When the N–N complex (Nᵢ–Nᵢ) in wurtzite GaN [P6₃mc] (q = +2, point group Cs) is calculated with HSE06 at r2SCAN's lattice (remark: the defect has a further local mode, which wasn't calculated), the bond length N-N (the shortest at the defect) is 1.262 Å.
We ran r2SCAN+rVV10 on an N atom (bonded to N, and to Si and Ni of the surface) of intact adsorbed N2O on clean NiSi(010) (Pnma setting, b the shortest axis) (areal coverage of 0.89 per square nanometer) (remark: the thin slab distorts; the surface is metastable, as it has a lower form; at best metastable, as a reacted form is lower; a bond of the surface opens) and found that its bond length N-N is 1.31 Å, its bond length N-Si (to the surface) is 1.79 Å, its bond length N-Ni (to the surface) is 1.93 Å and its height above the adsorbate-free surface's top heavy atom is 1.1 Å.
We ran r2SCAN+rVV10 on a surface N atom (bonded to N and 2 Si; 0.1 Å below the adsorbate-free surface's top heavy atom) beside reacted O3 (split into O (on Si) and O2 (on N and Si)) on bare β-Si₃N₄ (0001) surface (areal coverage of 0.67 per square nanometer) (remark: the surface is metastable, as it has a lower form; other products may be lower) and found that its bond length N-N is 1.27 Å, its shortest bond length N-Si is 1.85 Å and its longest bond length N-Si is 2.18 Å.
We ran r2SCAN+rVV10 on an N atom (in N2O; bonded to N and O) of reacted N2O (turned into CH3N2O (with CH3 from the slab, on Si)) on SiO₂(101) (α-cristobalite, OSiMe3: 2.4 nm⁻², OH: 2.4 nm⁻²) (areal coverage of 0.61 per square nanometer) (remark: one of several forms of this termination; other products may be lower) and found that its bond length N-N is 1.23 Å, its bond length N-O is 1.39 Å and its height above the adsorbate-free surface's top heavy atom is 0.2 Å.
We ran RPBE at r2SCAN's lattice on the N–N complex (N_O–N_O) in InGaZnO₄ [P2/m] (row-ordered Ga/Zn, charge state +3, C1 symmetry) (remark: further local modes may be missing) and found that its bond length N-N (at the defect) is 1.186 Å.